* monoclinic AgCu5I6 (Pm): HSE06+D3(BJ) calculated smallest direct gap 2.505 eV
* orthorhombic HfTi2VS8 (Pmmm), ε_biax = -2% in the (100) plane: GGA-PBE longest distance from Ti to its first shell of neighbours 2.551 Å, strain normal to the (100) plane 2.088 %
* Cd2Zn2S3Se (R3m), +3% uniaxial strain along [0001], other dimensions held: Stillinger-Weber (force field) energy relative to the unstrained cell 7.282 meV/atom, uniaxial stress, positive in tension 3.187 GPa
* hexagonal TaNbC2 (P-6), ε_biax = -2.4% in the (0001) plane: LDA density of states within about 0.4 eV of the Fermi level 0.494 states/eV per atom